Simulation summary

crystal, symmetry, case, method, remark, result, observed
ordered TiSb0.5P0.5, "P6_3/mmc, no. 194", -, r²SCAN, -, shear elastic modulus 77 GPa; Young modulus 190 GPa, -
KO4ScSi, "Pnma, no. 62", -, a fit to the RPA's screening (on r2SCAN's bands), -, screening wave vector 1.41 Å⁻¹, -
H4MgPd4 (121), "I4/m, no. 87", -, r²SCAN, -, surface energy 0.83 J m⁻², -
B2FeRh2Ru3Ti2, "P2/m, no. 10", -, r²SCAN, -, D_calc 9.11 g/cm3; decomposition energy (negative if stable) 16 meV/atom; E_coh 6.22 eV/atom; electronic density of states at the Fermi level N(EF) 0.35 per eV per atom, -
Al3BN4, "Cm, no. 8", -, r²SCAN, -, total magnetic moment per atom 0.00 μ_B/atom, -
CaAs2P, P-1, (1-10) surface, r2SCAN+rVV10, -, surface energy 0.71 J m⁻², -
As7BiGa8, "F-43m, no. 216", -, r2SCAN+rVV10, without spin-orbit coupling, calculated band gap Eg 0.28 eV, -
CrO5P, "P4/n, no. 85", -, HSE06+D3, -, calculated direct gap Eg^dir 3.65 eV; D_calc 3.45 g/cm3; decomposition energy (negative if stable) 90 meV/atom, -
Br3RbSr, "Cmcm, no. 63", -, r²SCAN, -, V/N 37.3 Å^3/atom, -
BaMg2Sb2, "P-3m1, no. 164", -, the RPA on formation and cohesion (on r2SCAN's orbitals), -, cohesive energy in the random-phase approximation 2.97 eV/atom; formation energy in the random phase approximation -0.97 eV/atom, -
F4MnSn, "P-1, no. 2", -, r2SCAN+U, -, formation energy per atom -2.67 eV/atom, -
Nb2SnC MAX phase, P63/mmc, -, r²SCAN, -, formation energy per atom -0.49 eV/atom, -
MgO10V5, "P1, no. 1", -, r2SCAN+U, -, V/N 10.9 Å^3/atom, -
Ca2BiMnO6, P21/c, (112) surface, r²SCAN, -, ionization potential (IP) 5.48 eV, -
Sr3Al2O6, I4/mmm, -, HSE06, -, calculated band gap Eg 3.68 eV, Sr3Al2O6 (Pa-3): band gap 6.3 eV
GeLi2PbS4, "I-42m, no. 121", -, r²SCAN, -, shear elastic modulus 20 GPa; Young modulus 51 GPa, -
Nb3O (10-11), "R-3c, no. 167", -, r²SCAN, -, work function Φ 3.63 eV, -
ScVMo, Imma, -, r²SCAN, -, shear elastic modulus 33 GPa; Young modulus 92 GPa, -
MgS4Sc2 thiospinel (310), -, -, r²SCAN, -, surface energy 0.78 J m⁻², -
InSb3Se6 (10-3), "P2_1/m, no. 11", -, r2SCAN+rVV10, -, surface energy 0.28 J m⁻², -
Rb2SiTe4, "P2_1/c, no. 14", -, HSEsol, -, formation energy per atom -0.67 eV/atom, -
FeAl, P4/mmm, -, r²SCAN, -, formation energy per atom -0.20 eV/atom, "FeAl (B2, Pm-3m): formation enthalpy -50 kJ/mol"
Fe5Ni2 (001), "I4/mmm, no. 139", -, r²SCAN, -, work function Φ 4.20 eV, -
CrNa4O5, "P1, no. 1", -, r2SCAN+U, not an altermagnet, spin polarisation of the current along its most favourable direction 0.00 %; maximum altermagnetic spin splitting 0.00 eV; avg. altermagnetic splitting ΔE_avg 0.000 eV, -